DFT results

Formula	Symmetry	System	Functional	Remark	Result
tetragonal Cd3SnSe4	I-42m, No. 121	-	HSE	-	calculated electronic band gap 1.59 eV
Y3Te2Se	I4/mmm	(110) surface, 8.9 Å film	r2SCAN+SOC	doubtful: it includes the strain energy of another functional's geometry	specific surface energy 0.44 J/m^2
orthorhombic Cs3H2F (0 0 1) surface	Immm, No. 71	film 19.6 angstroms in thickness	SCAN+rVV10	doubtful: it includes the strain energy of another functional's geometry	specific surface energy 0.28 J/m^2
Sr2AuAl	R3m	(11-20) surface, 6.7 Å film	HSE	-	vacuum work function 2.92 eV